Simulation summary

β-Ga2O3(100) with a HfGa3 overlayer / r²SCAN with HSE06 band edges (remark: this method failed its lab check) / electron barrier height: 0.14 eV / hole barrier height: 4.05 eV
CoAl(110) coating on YF3(001) / r²SCAN+rVV10 (remark: this method failed a lab check: a work of adhesion's change between two substrates) / ideal work of separation: 0.69 J m⁻² / interfacial work of adhesion (bounded above by 2γ of the metal): 0.69 J m⁻² / contact angle: 138 °
Ge(100) with a Ca overlayer / r2SCAN / γ_int: -2.13 J m⁻²
Si(111) with a PdSi overlayer, with Ca segregation / r²SCAN with HSE06 band edges (remark: this method failed its lab check) / electron barrier height: 0.10 eV / hole barrier height: 1.01 eV
AlN(10-10) with a Mo3Ge overlayer / r2SCAN / γ_int: 2.19 J m⁻²
Zr3Pt–a-HfO2 interface / r2SCAN (remark: a learned potential made the glass; this method failed a lab check: effective work function on HfO₂) / eWF: 3.475 eV
InSb(100)/Te2SO7(010) interface / r²SCAN+rVV10 with HSE06 band edges / valence band offset ΔE_v (positive if lower in Te2SO7): 2.48 eV / conduction band offset ΔE_c (positive if lower in Te2SO7): -2.26 eV
ZnSe(110)/tetragonal BaTiO3(110) interface / r²SCAN+rVV10 with HSE06 band edges / valence band offset ΔE_v (positive if lower in BaTiO3): 2.63 eV / conduction band offset ΔE_c (positive if lower in BaTiO3): 1.69 eV
1L-MoSi2N4 supported on Ca2N / r²SCAN+rVV10 with HSE06 band edges (remark: this method failed a lab check: a barrier's change between two contacts, against spectra) / electron barrier height: -0.185 eV / hole barrier height: 2.562 eV
Pb(100) on a HfGeO4(001) substrate / r²SCAN+rVV10 / shortest interatomic distance across the interface: 2.98 Å / interfacial dipole energy: 0.08 eV
Hg0.1875Zn0.8125S0.5625Se0.4375/Zn0.5Mg0.5S0.75Se0.1875Te0.0625 heterostructure on a (110) Zn0.625Cd0.375S substrate / HSE06+SOC / conduction band offset ΔE_c (positive if lower in Hg0.1875Zn0.8125S0.5625Se0.4375): 0.744 eV / valence band offset ΔE_v (positive if lower in Zn0.5Mg0.5S0.75Se0.1875Te0.0625): 0.267 eV / calculated energy gap of Hg0.1875Zn0.8125S0.5625Se0.4375: 2.107 eV / calculated energy gap of Zn0.5Mg0.5S0.75Se0.1875Te0.0625: 3.117 eV
Zr3O(0001) on a Ba3V2O8(0001) substrate / r²SCAN+rVV10 (remark: this method failed a lab check: work of separation) / ideal work of separation: 0.89 J m⁻²
Lu3Pd–a-HfO2 interface / r²SCAN with HSE06 band edges (remark: a learned potential made the glass; doubtful) / hole barrier height: 4.616 eV
Si(100) with a MgIr2 overlayer / r²SCAN with HSE06 band edges (remark: this method failed its lab check) / electron barrier height: 0.60 eV / hole barrier height: 0.52 eV
Ag(111) on a K3Bi(0001) substrate / r²SCAN+rVV10 / shortest interatomic distance across the interface: 2.99 Å / interfacial dipole energy: 2.61 eV
I-42d AgAlS2(110) on P42/ncm AuI(001) / r²SCAN+rVV10 with HSE06 band edges / valence band offset ΔE_v (positive if lower in AuI): -1.64 eV / conduction band offset ΔE_c (positive if lower in AuI): -0.55 eV